We ran r²SCAN on TaAu (space group Cmme) (at 10 GPa) and found that its D(E) averaged from about 0.2 eV below to about 0.2 eV above E<sub>F</sub> is 0.626 states/eV per atom and its average band velocity magnitude at E<sub>F</sub> is 5.296 10⁵ m/s.

When Sn2PbSi5 (space group P-42m) (-2.25% uniaxial strain along [001], other dimensions held) is calculated with PBEsol+SOC, the D(E) averaged from about 0.2 eV below to about 0.2 eV above E<sub>F</sub> is 0.030 states/eV per atom.

We ran HSE06 on Ni<sub>2</sub>RuV (space group P4/mmm) and found that its D(E) averaged from about 0.2 eV below to about 0.2 eV above E<sub>F</sub> is 0.643 states/eV per atom, its average band velocity magnitude at E<sub>F</sub> is 3.480 10⁵ m/s, its polycrystalline shear modulus in the Voigt-Reuss-Hill approximation is 124.4 GPa, its E<sub>VRH</sub> is 322.5 GPa, its c<sub>11</sub> is 374.9 GPa and its c<sub>12</sub> is 245.9 GPa.

When SnAu<sub>4</sub>Mg<sub>3</sub> (space group Im-3m) is calculated with revTPSS, the D(E) averaged from about 0.2 eV below to about 0.2 eV above E<sub>F</sub> is 0.301 states/eV per atom.